Calculated properties

At the DFT (PBEsol) level, Mg2Co4AsP3 (Amm2) shows a polycrystalline longitudinal elastic wave velocity vl of 6.308 km s⁻¹, a speed of sound (shear waves, polycrystal) of 3.151 km s⁻¹ and a Debye temperature from elastic constants of 447.5 K.
According to r2SCAN meta-GGA, an O substitutional on N (O(N)) in In5AlNP5 (No. 1) (1 of 4 replaced) has an a-axis length of 4.059 Å, a unit-cell parameter b of 6.960 Å, a lattice parameter c of 10.63 Å, a doped-site bond distance d_avg, averaged over the 4 nearest neighbours of 2.482 Å and a relative variation of the volume per atom of 1.025 %.
According to r2SCAN meta-GGA, a (100)-oriented surface of Cs2Te3 (No. 71) (4.4 Å thick layer) has an ionization energy of 3.6 eV.
According to WC, a neutral Se vacancy (4-fold site) in Sn2Ge5Se3Te4 (P1) (28-atom cell, from the pure elements) (remark: doubtful: it includes the strain energy of another functional's geometry) has an E_form of 2.1 eV.
According to DFT (PBEsol), Bi substituting for Sn (12-fold site) in Pt5Sn2 (P4/mmm) (12.5% Bi) has a density of electronic states g(E) within roughly 0.4 eV on either side of the Fermi level of 0.311 states/eV per atom.
According to DFT (PBEsol), PbNb2V2O11 (No. 166) has an absorption edge at α = 10 μm⁻¹ of 2.909 eV, a reflectance at 589 nm of 21.01 %, a real refractive index (589 nm) of 2.693, an extinction coefficient κ (λ = 589 nm) of 0.001, a real refractive index (193 nm) of 1.942 and an extinction coefficient κ (λ = 193 nm) of 1.295.
At the mBEEF level, Zr substituting for Nb (site 2 of 2) in Ta2Nb3CN4 (P-6m2) (1 in 12) shows a ΔE_sub of -0.3 eV.
According to rVV10, B substituting for C (site 2 of 8) in WSi7C8 (Pm) (1 in 16) has a density of electronic states g(E) within roughly 0.4 eV on either side of the Fermi level of 0.176 states/eV per atom.
At the HSE06 hybrid DFT level, La2Ni2GeSi (No. 99) shows a density of electronic states g(E) within roughly 0.4 eV on either side of the Fermi level of 0.517 states/eV per atom.
According to PET-OMAD-S (machine-learned potential), Hf5Ru6Sn (No. 71) has a shear modulus (VRH average) of 106.9 GPa, a Young's modulus (Voigt–Reuss–Hill average) of 271.9 GPa and a Poisson's ratio (Voigt–Reuss–Hill average) of 0.272.
According to MACE-MPA-0 (machine-learned potential), Ca3PbAg4Bi4 (No. 8) has a V/N of 28 Å³/atom.
According to r2SCAN-L, Ga3Al4N3As4 (No. 44) (remark: doubtful: it includes the strain energy of another functional's geometry) has a ΔEf of -0.4 eV per atom.
At the r2SCAN meta-GGA level, TaW3 (No. 71) shows a ΔEf of -0.1 eV per atom.
At the WC level, a (10-10)-oriented surface of Sr2Ni4GeSi (No. 164) (10.5 Å thick layer) (remark: doubtful: it includes the strain energy of another functional's geometry) shows a surface energy of 1.8 J m-2.
At the PET-OMat-S+D3(BJ) (machine-learned potential) level, Rb2TiBr6 (Fm-3m) shows a polycrystalline longitudinal elastic wave velocity vl of 2.433 km s⁻¹, a speed of sound (shear waves, polycrystal) of 1.348 km s⁻¹ and a Debye temperature from elastic constants of 141.1 K.
According to r2SCAN+SOC, a (100)-oriented surface of WRhPt (No. 44) (6.8 Å thick layer) has an E_vac − EF of 4.6 eV.
At the MACE-MPA-0 (machine-learned potential) level, neutral Cu in an interstitial position (Cu(i)) in ZnIn2GeO6 (No. 146) (relative to the pure elements, supercell of 40 atoms) shows an E_form of 2.9 eV.
According to mBEEF, a (10-11)-oriented surface of KRuO3 (No. 166) (17.9 Å thick layer) has a density of electronic states g(E) within roughly 0.2 eV on either side of the Fermi level of 0.443 states/eV per atom.
At the vdW-DF-C09 level, the (0001) surface of Ta3W4Mo2 (P-3m1) (16.5 Å film) shows a density of electronic states g(E) within roughly 0.2 eV on either side of the Fermi level of 0.650 states/eV per atom.
According to r2SCAN meta-GGA, a F substitutional on O (F(O)) (site 1 of 2) in 6H-BaRuO3 (No. 194) (1 of 18 replaced) has an a-axis length of 5.724 Å, a lattice parameter c of 14.00 Å, a doped-site bond distance d_avg, averaged over the 2 nearest neighbours of 2.174 Å and a relative variation of the volume per atom of 0.416 %.
According to v2-sregTM, PtAuAgZn (No. 99) has a density of electronic states g(E) within roughly 0.4 eV on either side of the Fermi level of 0.282 states/eV per atom.
At the r2SCAN meta-GGA level, a neutral Te vacancy (V(Te)) in MgCd2S2Te (No. 156) (24-atom supercell) shows an average outward displacement of the defect's nearest neighbors of -0.349 Å and a greatest distance moved by any host atom of 0.621 Å.
At the DFT (PBEsol) level, LaY4Ag (No. 123) shows a K0 of 45 GPa.
At the HISS level, Fe3Ir8 (C2/m) shows a net spin moment of 1.0 μ_B/atom.
At the HSE06 hybrid DFT level, a neutral Al vacancy (V(Al)) (next to 2 As and 2 P) in InAl2P2As (No. 8) (36-atom supercell) (remark: doubtful: the moment doesn't fit the electron count, so bands are partly filled on this k-mesh) shows a computed widest band gap in the vicinity of the Fermi level of 1.075 eV, a computed HOMO-LUMO energy gap ΔEHL of 0.000 eV, a total spin magnetic moment of the cell of 2 μ_B and a largest atomic spin magnetic moment of 0.306 μ_B.
At the v2-sregTM level, Hf2Zr3C5 (C2/m) shows a density of electronic states g(E) within roughly 0.4 eV on either side of the Fermi level of 0.147 states/eV per atom.
At the DFT-LDA level, Cd2SeTe (No. 129) shows a density of electronic states g(E) within roughly 0.4 eV on either side of the Fermi level of 0.349 states/eV per atom.
According to DFT (PBEsol), a Cd substitutional on Al (Cd(Al)) in L21 TiCu2Al (1 of 8 replaced) has a density of electronic states g(E) within roughly 0.4 eV on either side of the Fermi level of 0.438 states/eV per atom.
According to HSE06 hybrid DFT, a (10-10)-oriented surface of ZnPbF6 (No. 148) (7.6 Å thick layer) has an ionization energy of 9.9 eV.
Experiment gives bulk Cs3BAs2 (monoclinic) a band gap of 1.8 eV (single crystal). At the HSE06 hybrid DFT level, a (110)-oriented surface of Cs3BAs2 (No. 15) (13.5 Å thick layer) shows a computed VBM–CBM gap of 1.7 eV.
According to r2SCAN meta-GGA, the (10-10) surface of Co2Pd (P-62m) (7.8 Å film) has a surface energy of 1.9 J m-2.
At the DFT (PBEsol) level, neutral antisite Tl on the Zr sublattice (Tl(Zr)) in TlCdZrF7 (No. 63) (40-atom supercell) shows a total spin magnetic moment of the cell of 0.979 μ_B and a largest atomic spin magnetic moment of 0.171 μ_B.